With rev-vdW-DF2//r2SCAN+rVV10, we obtain for Si(NCO)4 adsorbed on a full inhibitor layer of (dimethylamino)trimethylsilane (bound by SiMe3(NMe2) → SiC5H14N* + ½ H2; 1.9 per nm²), less one molecule per cell, on bare Ru(0001) (1.57 nm² cell) (remark: not checked against measurements) a molecular ΔE_ads (negative for binding) of -3.27 eV.
With transition-state theory on rev-vdW-DF2//r2SCAN+rVV10, we obtain for tetrakis(ethylmethylamido)hafnium adsorbed on bare cubic TaN(100), distorted (1.54 nm² cell, gas at 10 Pa) (remark: not checked against measurements; a structure isn't fully relaxed; its electronic state is in doubt; the ideal slab's distortion is peculiar to this cell) a common logarithm of the fraction of sites occupied by the intact molecule at equilibrium at 250 °C, disregarding reactions of 0.0.
With r2SCAN+rVV10, we obtain for the reaction Hf(NMe2)4 → C8H23HfN4* + H* (by C-H scission; Hf(NMe2)4 = tetrakis(dimethylamido)hafnium) at a full inhibitor layer of aniline (bound by aniline → C6H6N* + ½ H2; 3.7 per nm²), less one molecule per cell, on clean Cu(110) (1.08 nm² of surface per supercell) a dTS(C–H), reacting atoms of 1.78 Å, a dTS(H–Cu), reacting atoms of 1.67 Å and a dTS(C–Cu), reacting atoms of 2.71 Å.
Calculations on bis(ethylbenzene)molybdenum adsorbed on TiN(111) with θ(O) = 1 at the next N sites and θ(H) = 1/3 on top of the O (cell footprint 1.62 nm², gas pressure set to 10 Pa) with transition-state theory on optB88-vdW//r2SCAN+rVV10 (remark: not checked against measurements) yield a common logarithm of the fraction of sites occupied by the intact molecule at equilibrium at 250 °C, disregarding reactions of -1.1.
With optB88-vdW//r2SCAN+rVV10, we obtain for the reaction Mo(PhEt)2 → C16H19Mo* + H* (by C-H scission; Mo(PhEt)2 = bis(ethylbenzene)molybdenum) at a full inhibitor layer of aniline (bound by aniline → C6H6N* + ½ H2; 2.7 per nm²), less one molecule per cell, on bare W(110) (1.48 nm² cell) (remark: not checked against measurements; crowded by its periodic images) an activation barrier from the adsorbed state of 0.64 eV.
Calculations on the reaction MoOF3* + H2 → MoHF3(OH)* on Cu₂O(100), 5.6 bridging OH per nm², as native-oxide model for Cu, with O-MoOF₃* from MoOF₄ + O-H* → O-MoOF₃* + HF (cell footprint 1.43 nm², gas pressure set to 10 Pa) with transition-state theory on rev-vdW-DF2//r2SCAN+rVV10 (remark: not checked against measurements; the precursor's own reaction is doubtful; with estimated vibrations) yield a log10 of the rate constant from the adsorbed state in s⁻¹ at 250 °C of -4.9.
Calculations on the reaction MoCl5 → MoCl5* (between the inhibitors) at a full inhibitor layer of ethanol (bound by EtOH → C2H5O* + ½ H2; 5.4 per nm²) on clean Co(0001) (cell footprint 1.47 nm², gas pressure set to 10 Pa) with transition-state theory on optB88-vdW//r2SCAN+rVV10 (remark: not checked against measurements; from a constrained structure, not a true saddle; its electronic state is in doubt; the adsorbed precursor is ionized, so this holds only at about one per cell; the inhibitors move aside, over an unknown barrier; the top may be a constrained point on the way into the layer; with estimated vibrations) yield an Arrhenius activation energy Ea with the adsorbed state as initial state, T = 400 °C of 0.55 eV, a log10 of the rate constant from the adsorbed state in s⁻¹ at 400 °C of 8.0 and a log10 of the forward rate per site in s⁻¹ at 400 °C, ignoring the reverse reaction of 4.1.
With r2SCAN+rVV10, we obtain for the reaction Ru(CO)3(tmm·H)* + H2 → RuH(CO)3* + tmm·H2 on disordered RuO2 layer on Ru(0001), with 3.8 OH per nm² (a model of ruthenium's native oxide), carrying the product of O-H* + Ru(tmm)(CO)3 → O-Ru(CO)3(tmm·H)* (1.57 nm² of surface per supercell) (remark: not checked against measurements; a higher saddle may lie on the way; one patch of a glass that a learned potential made) a transition-state energy relative to the separated reactants of 1.03 eV.